Calculated properties

Q: What does SevenNet-l3i5 (machine-learned potential) give for Sc3TiIn4 (space group I4/mmm)?
A: The lowest optical phonon at the zone centre (negative if imaginary) is 35.55 cm⁻¹.

Q: What does LDA give for BeAg2SiTe4 (space group I-4) (remark: doubtful)?
A: The electron effective mass is 0.10 electron masses.

Task: estimate the PBEsol+DMFT result for FeCo2Zn (space group Fm-3m).
Answer: largest lasting moment of a d shell in the paramagnet 2.477 μB and largest instantaneous moment of a d shell 2.703 μB

Q: What does r²SCAN give for rubidium tellurate (space group I4/mmm)?
A: The calculated smallest direct gap is 2.635 eV.

Task: estimate the r²SCAN result for ordered Na0.5Li0.5CsS (space group C2/m) (remark: doubtful).
Answer: hole mass (harmonic mean over directions) 1.294 m_e

Q: What does HSE06 give for Zn2CdO3 (space group Immm)?
A: The calculated band gap is 1.81 eV.

Q: What does LDA give for In2N (space group R-3m) (at the lattice parameters of Sc2N)?
A: The calculated band gap is 0.00 eV.

Task: estimate the LDA result for cubic ReO3 (space group Pm-3m).
Answer: lowest optical phonon at the zone centre (negative if imaginary) 367.3 cm⁻¹